intermetallic MnFe3 (space group Cmmm, orthorhombic), (010) face, thickness t = 3.9 Å
functional: optB88-vdW
remark: doubtful
density of states within about 0.2 eV of the Fermi level: 0.999 states/eV per atom
spin polarisation near the Fermi level: -19.84 %
largest spin moment on one atom: 2.616 μB

GaAlIn3Sc2YN8 (space group Cm, monoclinic)
functional: PET-OMAD-S (machine-learned potential)
remark: doubtful: the cell and its end members may not have kept one structure
energy of mixing from Y3In3AlGaN8 and Sc3In3AlGaN8 in the Cm structure: 17.99 meV/atom

NbW3Se8 (space group Pmm2)
functional: PBE+D3(BJ)
density of states within about 0.4 eV of the Fermi level: 0.266 states/eV per atom

KCrS2 (space group R-3m), (11-20) surface, 5.4 Å film
functional: PBE
ionization energy: 2.9 eV

YInV2O8 (yttrium indium vanadium oxide) (space group I-4, tetragonal), neutral vacant vanadium site (Va_V) (site 2 of 2), 24-site supercell
functional: rSCAN
calculated widest gap near the Fermi level: 1.352 eV
calculated gap between filled and empty levels: 0.000 eV

ordered Ga0.5Al0.5Sb0.5As0.5 (space group Cm, monoclinic)
functional: r²SCAN
calculated band gap: 0.7 eV

InAl2P3 (indium aluminum phosphide) (space group Cm, monoclinic), Cd-for-In substitution (Cd_In), 1 of 6 replaced
functional: PBE
lattice constant a: 6.899 Å
lattice constant b: 11.96 Å
lattice constant c: 6.540 Å
mean distance from the doped site to its 4 nearest neighbours: 2.579 Å
change in volume per atom: -0.091 %

ordered Cd0.8Hg0.2S (space group R3m, rhombohedral)
functional: MACE-MPA-0 (machine-learned potential)
remark: without LO-TO splitting
top optical phonon: 273 cm-1

CoCuInSb (space group Pmn21), Mg substituting for In, 1 in 8
functional: r²SCAN
remark: doubtful: it includes the strain energy of another functional's geometry
substitution energy: 0.2 eV

intermetallic PtCu5 (space group C2/m, monoclinic), (100) face, thickness t = 12.9 Å
functional: PBE
density of states at the Fermi level: 0.363 states/eV per atom

LaPd2Zn (space group P63/mmc), (10-10) surface, 3.8 Å film
functional: PBE
remark: doubtful: it includes the strain energy of another functional's geometry
surface energy: 1.3 J/m2

Cs2IBr (space group I4/mmm), neutral Br vacancy, under -0.8% of biaxial strain in the (001) plane, 32-atom cell
functional: PBEsol
mean outward shift of the defect site's first shell of neighbours: 0.042 Å
largest shift of a host atom: 0.042 Å